SrFe₂P₄ (I4/mmm, #139), Cu_Fe center, site fraction 1/8; r2SCAN meta-GGA; lattice parameter a 6.622 Å; lattice parameter c 5.340 Å; mean dopant-site bond length (CN = 4) 2.281 Å; relative change in volume per atom 0.969 %
K2Na2HgAs2 (R-3m); HSE06 hybrid DFT; lattice parameter a 5.370 Å; lattice parameter c 28.57 Å; ρ_calc 3.314 g/cm³; mean nearest-neighbour (NN) spacing 2.915 Å; minimum nearest-neighbour distance 2.480 Å
AgAlSe₂ (silver aluminum selenide) (P4̄m2, #115), Cd_Ag center, site fraction 1/8; r2SCAN meta-GGA; lattice parameter a 3.989 Å; lattice parameter c 6.303 Å; mean dopant-site bond length (CN = 4) 2.682 Å; relative change in volume per atom 1.958 %
Ta₅Nb₃C₈ (R3̄m, #166), O_C center (site 1 of 4), 4.17% O doping; r2SCAN meta-GGA; lattice parameter a 3.165 Å; lattice parameter c 62.01 Å; mean dopant-site bond length (CN = 6) 2.398 Å; relative change in volume per atom 0.348 %
BaMn₂PAs (I4mm, #107); DFT (PBEsol); lattice parameter a 3.789 Å; lattice parameter c 12.91 Å; ρ_calc 6.325 g/cm³; mean nearest-neighbour (NN) spacing 2.475 Å; minimum nearest-neighbour distance 2.247 Å
MnPS₃ (manganese phosphorus trisulfide) (C2/m, #12), Co_Mn center, site fraction 1/6; r2SCAN+rVV10; lattice parameter a 5.999 Å; unit cell dimension b 10.40 Å; lattice parameter c 6.744 Å; mean dopant-site bond length (CN = 6) 2.514 Å; relative change in volume per atom -1.229 %
rock-salt InP (Fm-3m), Hf substituting for In, 6.25% Hf; r2SCAN meta-GGA; lattice parameter a 5.490 Å; mean dopant-site bond length (CN = 6) 2.671 Å; relative change in volume per atom -0.274 %
SrCaGe (P31m, #157), Zr_Sr center, site fraction 1/9; r2SCAN meta-GGA; lattice parameter a 8.075 Å; lattice parameter c 4.771 Å; mean dopant-site bond length (CN = 15) 3.645 Å; relative change in volume per atom -2.765 %
Ba₂TiRuO₆ (P4/mmm, #123), P_O center (next to 2 Ru), site fraction 1/18; r2SCAN meta-GGA; lattice parameter a 4.047 Å; lattice parameter c 8.089 Å; mean dopant-site bond length (CN = 2) 2.059 Å; relative change in volume per atom 4.116 %
Ti₂FeCoSb₂ (P4̄m2, #115), Nb_Ti center, site fraction 1/8; DFT (PBEsol); lattice parameter a 4.136 Å; lattice parameter c 5.838 Å; mean dopant-site bond length (CN = 4) 2.514 Å; relative change in volume per atom 0.102 %
HfZrPtS6 (P3m1), As substituting for S (site 5 of 6), 1 in 24; r2SCAN+D3(BJ); lattice parameter a 3.625 Å; lattice parameter c 16.79 Å; mean dopant-site bond length (CN = 3) 2.447 Å; relative change in volume per atom 0.185 %
MgPt₂Ga (Fmmm, #69); r2SCAN meta-GGA; lattice parameter a 5.734 Å; unit cell dimension b 5.739 Å; lattice parameter c 7.259 Å; ρ_calc 13.46 g/cm³; mean nearest-neighbour (NN) spacing 2.722 Å; average distance from Mg to its 12 nearest neighbors 2.770 Å
FeRh₂Pt₉ (P4/mmm, #123), Zn_Fe center, site fraction 1/4; r2SCAN meta-GGA; lattice parameter a 3.901 Å; lattice parameter c 11.71 Å; mean dopant-site bond length (CN = 12) 2.750 Å; relative change in volume per atom 0.022 %
Ge₁₁SiC₄ (Pm, #6); r2SCAN meta-GGA; lattice parameter a 8.476 Å; unit cell dimension b 3.574 Å; lattice parameter c 8.747 Å
MgPb₃Sn₂Se₆ (P3m1, #156), Sb_Pb center (site 2 of 3), 11.1% Sb doping; r2SCAN meta-GGA; lattice parameter a 4.221 Å; lattice parameter c 21.12 Å; mean dopant-site bond length (CN = 6) 2.953 Å; relative change in volume per atom -0.344 %
CsTe (Pbam, #55), Se_Te center, site fraction 1/16; HSE06 hybrid DFT; lattice parameter a 6.279 Å; unit cell dimension b 11.74 Å; lattice parameter c 5.042 Å; mean nearest-neighbor distance dNN of the dopant site 2.592 Å; relative change in volume per atom -0.474 %